Formula  Functional  Shortest interfacial C–Ir bond, adsorbate C to surface Ir [Å]  Carbon–hydrogen bond length in the adsorbate [Å]  d_max(C-C) within the adsorbate [Å]
CH2CCH adsorbed on the Ir(111) surface  rev-vdW-DF2  2.02  1.10  1.47